AgPS (space group Pnma), (100) facet, 11.8 Å film
functional: r2SCAN
electron affinity: 4.42 eV

BaZrF₆ (space group Cmme), (110) facet, 15.8 Å film
functional: r2SCAN
IP: 8.80 eV

In₂Sb₄S₈ClF (space group Cm)
functional: LDA
orientationally averaged effective hole mass (harmonic average): 0.888 m₀

MgCd₂S₂Se (space group Cm), neutral vacancy on the S sublattice (site 3 of 4), 36-atom cell
functional: HSE06
calculated max. energy gap near E_F: 2.429 eV
calculated energy gap between occupied and unoccupied states: 2.429 eV

famatinite (Cu₃SbS₄), N atom occupying a S lattice site, 6.25% N
functional: HSE06
density of states within about 0.4 eV of the Fermi energy: 0.247 states/eV per atom

TaNb3Ru (space group Cm)
functional: HISS
density of states within about 0.4 eV of the Fermi energy: 0.554 states/eV per atom

GdTl₉Te₆ (space group I4/m), Zn atom occupying a Tl lattice site (9-fold site), 1 in 18
functional: PBEsol
remark: doubtful
substitution energy: 0.90 eV

TaFePt₂ (space group I4/mmm), (100) facet, 7.7 Å film
functional: PBEsol
nearest-neighbor distance averaged over all atoms: 2.632 Å
geometric slab thickness excluding atomic radii: 5.723 Å
shortest interatomic distance d_min: 2.555 Å